DFT results

## MgNi5Ga4 (space group P4/mmm, #123)
DFT (r2SCAN) results
wavelength of the dip in R(λ): 610 nm
reflectance at the dip minimum: 41 %

## LaNiCuSi2 (space group I-4m2, #119)
DFT (r2SCAN) results
wavelength of the dip in R(λ): 520 nm
reflectance at the dip minimum: 41 %

## Hf4Co3Ru (space group I4/mmm, #139)
DFT (r2SCAN) results
wavelength of the dip in R(λ): 650 nm
reflectance at the dip minimum: 42 %

## HfNbGa2 (space group Amm2, #38)
DFT (r2SCAN) results
wavelength of the dip in R(λ): 460 nm
reflectance at the dip minimum: 42 %

## CuZnAl (space group Pnma)
DFT (r2SCAN) results
wavelength of the dip in R(λ): 490 nm
reflectance at the dip minimum: 55 %

## HfZrGa2 (space group Amm2)
DFT (r2SCAN) results
wavelength of the dip in R(λ): 480 nm
reflectance at the dip minimum: 38 %

## La3CuAg2 (space group Cmmm, #65)
DFT (r2SCAN) results
wavelength of the dip in R(λ): 570 nm
reflectance at the dip minimum: 50 %

## TiTaAlC (space group P-3m1)
DFT (r2SCAN) results
wavelength of the dip in R(λ): 500 nm
reflectance at the dip minimum: 41 %

## BaIrGe2 (space group Cmcm, #63)
DFT (r2SCAN) results
wavelength of the dip in R(λ): 400 nm
reflectance at the dip minimum: 34 %

## ZrFe4Ga (space group F-43m)
DFT (r2SCAN) results
wavelength of the dip in R(λ): 440 nm
reflectance at the dip minimum: 48 %

## Sc3RhAg2 (space group Cmmm, #65)
DFT (r2SCAN) results
wavelength of the dip in R(λ): 480 nm
reflectance at the dip minimum: 29 %

## TiCoNiGa (space group F-43m, #216)
DFT (r2SCAN) results
wavelength of the dip in R(λ): 480 nm
reflectance at the dip minimum: 40 %

## Mg2AgSn (space group P4/mmm)
DFT (r2SCAN) results
wavelength of the dip in R(λ): 630 nm
reflectance at the dip minimum: 77 %

## ZrCu6Al6 (space group Immm, #71)
DFT (r2SCAN) results
wavelength of the dip in R(λ): 410 nm
reflectance at the dip minimum: 51 %

## Hf4MoPd3 (space group P4/mmm, #123)
DFT (r2SCAN) results
wavelength of the dip in R(λ): 440 nm
reflectance at the dip minimum: 34 %

## Sr3IrIn3Ge2 (space group P-62m, #189)
DFT (r2SCAN) results
wavelength of the dip in R(λ): 450 nm
reflectance at the dip minimum: 44 %